First-principles data

amorphous In2O3 (in cells of 150 atoms) | r2SCAN meta-GGA (remark: a learned potential made the glass) | share of O atoms with coordination number 3 24 % | share of O atoms with coordination number 4 75 % | share of O atoms with coordination number 5 1 %